DFT results

crystal & symmetry & theory & remark & result \\
\hline
Na$_{5}$GdMo$_{4}$O$_{16}$ (sodium gadolinium molybdenum oxide) & I4$_{1}$/a & DFT-r2SCAN & - & stiffness coefficient c$_{11}$ 91.2 GPa; stiffness coefficient c$_{12}$ 34.0 GPa; stiffness coefficient c$_{13}$ 40.1 GPa; stiffness coefficient c$_{33}$ 84.3 GPa; stiffness coefficient c$_{44}$ 23.7 GPa; stiffness coefficient c$_{66}$ 21.3 GPa \\
Ca2Zn4Ga3Al & P-4m2 & DFT-r2SCAN & - & density of states at the Fermi level 0.33 per eV per atom \\
TlZr$_{2}$TaO$_{8}$ (thallium zirconium tantalum oxide) & Cmmm & DFT-r2SCAN & - & ΔE(VB1–VB2) 0.29 eV \\
Ni$_{3}$Pd$_{2}$AuSe$_{8}$ (nickel palladium gold selenide) & R3m & DFT-HSE06 & - & calculated band gap E$_{g}$ 0.00 eV \\
Cs2BaPb2Se4 & C2/m & DFT-HSE06 & - & calculated band gap E$_{g}$ 1.64 eV \\
LaRhPF & P4/nmm & DFT-r2SCAN & metallic, and in good metals electrons carry most of the heat & B/G 1.82; v$_{l}$ 5.65 km/s; shear-wave speed c$_{s}$ 3.18 km/s; average elastic wave velocity v$_{m}$ 3.53 km/s; characteristic Debye temperature Θ 410 K; κ$_{min}$ 1.0 W/m-K \\
Ca$_{5}$Cu$_{2}$N$_{4}$ (calcium copper nitride) & P4/ncc & DFT-r2SCAN & - & principal EFG component V$_{zz}$ at the Cu site -13.1 ×10²¹ V/m²; asymmetry parameter η of the Cu EFG tensor 0.14; absolute value of eQV_zz/h at the copper nucleus 69.5 MHz; highest Cu NQR frequency 34.9 MHz; principal EFG component V$_{zz}$ at the N site -2.69 ×10²¹ V/m²; asymmetry parameter η of the N EFG tensor 0.47 \\
Sc-Ni-Zn compound ScNi$_{2}$Zn$_{3}$ & P6/mmm & DFT-r2SCAN & - & d$_{NN}$(Zn–Zn) 2.46 Å; minimum Ni–Zn interatomic distance 2.47 Å; minimum Sc–Ni interatomic distance 2.84 Å \\
europium(II) borohydride & Pbcn & r2SCAN+U & - & average spin moment per Eu atom including induced moments 7 μB \\
KAg2F3 & Cmc21 & r2SCAN shifted to the HSE06 gap & - & calculated E$_{onset}$ − E$_{g}$ 1.06 eV; optical absorption edge at 10 μm⁻¹ (direct transitions only) 4.59 eV; α$_{direct}$ at λ = 589 nm 0.00 per μm; theoretical maximum power conversion efficiency of a 0.5 μm thick solar cell from direct absorption 1.7 % \\
In$_{2}$SiSe$_{3}$ & P-1 & r2SCAN+rVV10 & - & average Bader volume of In 29.0 Å³; average Bader volume of Si 8.2 Å³; average Bader volume of Se 33.1 Å³ \\
C$_{4}$H$_{12}$AgNSe$_{5}$ & Cc & r2SCAN+rVV10 & - & cell volume per atom 13.5 Å^3/atom \\
Sc$_{4}$Sb$_{2}$O & I4/mmm & DFT-r2SCAN & - & O 2p orbital occupancy per atom 4.9; centre of gravity of the occupied O 2p states with respect to the Fermi energy -6.66 eV \\
C$_{17}$H$_{11}$BrN$_{2}$ & P-1 & DFT-HSE06 & - & calculated E$_{g}$^dir 2.43 eV; calculated band-gap energy (incl. SOC) 2.34 eV \\
Ca3Ag9Al2 & Immm & DFT-r2SCAN & - & ε″ (interband, 3 eV) 3.0; ε″ (interband, 5 eV) 4.7 \\
NbWO$_{4}$ (niobium tungsten oxide) & Cmmm & r2SCAN+U & - & electron effective mass m$_{e}$* along the b direction 0.49 m_e; electron mass parallel to the c-axis 0.79 m_e; electron effective mass along a 32 m_e \\
FePdPt$_{2}$O$_{6}$ (iron palladium platinum oxide) & Cmmm & r2SCAN+U & - & energy offset ΔE to the next same-spin valence band 0.20 eV \\
Cr-Mn-Al compound Cr$_{2}$MnAl & Immm & DFT-r2SCAN & - & ρλ along the worst axis 24.8 ×10⁻¹⁶ Ω m² \\
Rb$_{2}$AgBrCl$_{3}$ & Amm2 & DFT-HSE06 & - & largest unsigned sphere-projected magnetic moment among silver sites 0.36 μB; largest unsigned sphere-projected magnetic moment among bromine sites 0.15 μB; largest unsigned sphere-projected magnetic moment among chlorine sites 0.12 μB \\
NaGe3AsP2 & Pmc21 & DFT-r2SCAN & - & cell volume per atom 23.3 Å^3/atom \\
Y2CoMnO6 & P21/c & r2SCAN+U & - & principal EFG component V$_{zz}$ at the Mn site 1.22 ×10²¹ V/m²; asymmetry parameter η of the Mn EFG tensor 0.44; absolute value of eQV_zz/h at the manganese nucleus 9.74 MHz; highest Mn NQR frequency 2.82 MHz \\
K4SnTe2Se2 & Pnma & DFT-HSE06 & - & calculated band gap E$_{g}$ 2.42 eV \\
Ir-Mo-In compound Ir$_{2}$MoIn & P4/mmm & DFT-r2SCAN & - & Re ε$_{r}$ at 633 nm wavelength -1.5; Im(ε) at 633 nm 26 \\
Tm-Ni-Ga compound TmNiGa$_{4}$ & Cmcm & DFT-r2SCAN & metallic, and in good metals electrons carry most of the heat & B/G 1.92; v$_{l}$ 4.50 km/s; shear-wave speed c$_{s}$ 2.50 km/s; average elastic wave velocity v$_{m}$ 2.78 km/s; characteristic Debye temperature Θ 326 K; κ$_{min}$ 0.82 W/m-K \\